r2SCAN run on AgAlBLiS₄ [I4̄, #82] finished: bulk modulus B0 = 70 GPa
r2SCAN run on La₃LiO₁₂Sb₂SrZn [Pc, #7] finished: ρ = 6.56 g/cc, energy relative to competing phases = 2 meV per atom, cohesion energy = 5.50 eV/atom